Calculated properties

Calculations on GaN (wurtzite), Be content 8.33% and Hf content 8.33% of cation sites (zero external stress, random alloy modelled by one Ga40Be4Hf4N48 SQS) with r2SCAN+rVV10 yield an ECN(Ga) of 4.0, a mean bond length of gallium atoms of 1.947 Å, an ECN(Be) of 4.0, a mean bond length of beryllium atoms of 1.828 Å, an ECN(Hf) of 4.0 and a mean bond length of hafnium atoms of 2.029 Å.